Calculated properties

Zr3Mo3N4 (space group R32) / HSE03 / DOS within ~0.4 eV of EF: 0.404 states/eV per atom
Ti2Ru (space group P4/mmm), Ru-site Au (Au_Ru), 1 in 8 / r²SCAN / DOS within ~0.4 eV of EF: 0.834 states/eV per atom
BaAuZn2Ga (space group I4mm), neutral vacancy on the Au sublattice (V_Au), 25-atom cell / GGA-PBEsol / DOS within ~0.4 eV of EF: 0.506 states/eV per atom
9R-BaRuO3 (space group R-3m), Y substituting for Ba (site 2 of 2), 1 in 6 / r2SCAN+SOC / DOS within ~0.4 eV of EF: 0.557 states/eV per atom
La2Rh4AlGe3 (space group P-4m2), neutral Ge vacancy (4-fold site), 30-atom cell / r2SCAN+SOC / DOS within ~0.4 eV of EF: 0.487 states/eV per atom
Pt3Ag3Te8 (space group R-3m) / r2SCAN-L / DOS within ~0.4 eV of EF: 0.528 states/eV per atom
Ru5Pt7 (space group Cm), neutral Pt vacancy (site 1 of 7), 36-atom cell / GGA-PBEsol / DOS within ~0.4 eV of EF: 1.032 states/eV per atom
Cr2As (space group P4/nmm), Mo substituting for Cr (9-fold site), 1 in 16 / r²SCAN (remark: doubtful) / DOS within ~0.4 eV of EF: 0.555 states/eV per atom / spin polarisation near the Fermi level: -7.65 % / net spin magnetisation per cell: 2.805 μ_B / maximum local spin moment: 3.327 μ_B
MnGa4Al (space group I4/mcm), neutral H interstitial, 24-atom cell / GGA-PBEsol / DOS within ~0.4 eV of EF: 0.569 states/eV per atom / spin polarisation near the Fermi level: -8.82 % / net spin magnetisation per cell: 4.551 μ_B / maximum local spin moment: 1.269 μ_B
SrRuSi3 (space group I4mm), Si-site As (As_Si) (4-fold site), 1 in 27 / r²SCAN / DOS within ~0.4 eV of EF: 0.473 states/eV per atom
La2Au4GaSi3 (space group C222), In substituting for Si (4-fold site), 1 in 9 / OFR2 / DOS within ~0.4 eV of EF: 0.352 states/eV per atom
FeCoSb4 (space group P2/m) / GGA-PBEsol / DOS within ~0.4 eV of EF: 0.592 states/eV per atom / spin polarisation near the Fermi level: -6.33 % / maximum local spin moment: 0.567 μ_B
Zr2V3Cr (space group R-3m), Na substituting for Zr, 1 in 8 / r2SCAN+SOC / DOS within ~0.4 eV of EF: 1.312 states/eV per atom
Mg2In9Ga (space group P4/mmm), In-site Sn (Sn_In) (site 1 of 4), 11.1% Sn / HSE / DOS within ~0.4 eV of EF: 0.449 states/eV per atom
Zr5Ru (space group C2/m), Zr-site Ti (Ti_Zr) (13-fold site), 1 in 30 / HSE12s / DOS within ~0.4 eV of EF: 0.887 states/eV per atom
φ-AgIn2 (space group I4/mcm), Y substituting for Ag, 25% Y / LDA / DOS within ~0.4 eV of EF: 0.432 states/eV per atom